Calculated properties

r2SCAN meta-GGA gives FePd2 (Pnma) a mean density of states in a window of roughly ±0.4 eV centred on EF of 0.685 states/eV per atom, a spin polarization near the Fermi level of -66.40 % and a maximum local spin moment of 3.392 μ_B.
SOGGA gives La2FePdGe4 (Amm2) (no spin) a mean density of states in a window of roughly ±0.4 eV centred on EF of 0.791 states/eV per atom.